Simulation summary

With r2SCAN+rVV10 shifted to the HSE06 gap, we obtain for C11H16Cl2N2OPdS (space group P-1) a static refractive index n(0) of 1.83, an optical permittivity ε_opt of 3.36, an index of refraction at 589 nm of 1.89, a long-wavelength Δn of 0.177, a Δn at 589 nm of 0.212 and an Abbe number of 19. With r2SCAN+rVV10 shifted to the HSE06 gap, we obtain for BaY2Se4 (space group Pnma) a static refractive index n(0) of 2.47, an optical permittivity ε_opt of 6.10, an index of refraction at 589 nm of 2.65, a long-wavelength Δn of 0.049, a Δn at 589 nm of 0.068 and a photon energy hν at the 1 per micron onset of direct absorption of 2.93 eV.